Computed values

Within DFT (r2SCAN), Pu (P6$_{3}$/mmc) is found to have a volume-normalized absorption cross section of a small nanosphere in water (400–700 nm) of 9.7 μm²/μm³ and a volume-normalized absorption cross section of a small nanosphere in water (700–1350 nm) of 2.6 μm²/μm³.

Within r2SCAN+U, ZnVO(SeO3)2 (P21/c) is found to have a Zn-site V$_{zz}$ of 2.21 ×10²¹ V/m², an asymmetry parameter of the electric field gradient at Zn of 0.61, a modulus of the zinc nuclear quadrupole coupling e²Qq/h of 6.52 MHz, a highest nuclear quadrupole resonance frequency of zinc of 1.84 MHz, a V-site V$_{zz}$ of 5.50 ×10²¹ V/m² and an asymmetry parameter of the electric field gradient at V of 0.46.

Within DFT (r2SCAN), In$_{4}$IrRh (P4/mmm) is found to have an average partial charge on rhodium by Bader partitioning of -0.79 e, an average partial charge on iridium by Bader partitioning of -1.20 e and an average partial charge on indium by Bader partitioning of 0.50 e.

Within r2SCAN+rVV10, ZnAgK$_{2}$Br$_{5}$ (Cmc2$_{1}$) is found to have an average partial charge on potassium by Bader partitioning of 0.84 e, an average partial charge on silver by Bader partitioning of 0.50 e, an average partial charge on zinc by Bader partitioning of 1.03 e and an average partial charge on bromine by Bader partitioning of -0.64 e.